DFT results

## triclinic Ag8Ga7AlO16 (space group P1)
r2SCANh results
computed energy gap: 1.65 eV

## tetragonal MgZnSnO4 (space group P4_122)
r2SCAN results
formation energy: -2.14 eV per atom